| formula | space group | system | functional | remark | result |
|---|---|---|---|---|---|
| loss of one F atom from adsorbed SiF₂ to the surface, forming SiF* and F*, on Si-terminated MoSi₂(112) in the tetragonal phase | - | - | optB88-vdW//rev-vdW-DF2 | the same calculation in rev-vdW-DF2 missed its lab check; the surface itself rearranges | activation barrier relative to the adsorbed reactant 0.72 eV; apparent activation energy relative to the gas-phase reactant -1.05 eV |
| RuAl (ruthenium aluminide) | Pm3̄m, cubic | Ag diffusion via vacancies, substitutional on the Ru site, paired with a Ru vacancy, chemical potentials limited by the elemental phases or spontaneous vacancy formation, competing compounds neglected | PBEsol on r2SCAN geometries | the same calculation in r2SCAN missed its lab check; an upper bound; diffusion in real samples may be far faster | Ea for diffusion, equilibrium cv, Ru-rich 4.07 eV; Ea for diffusion, equilibrium cv, Al-rich 2.82 eV |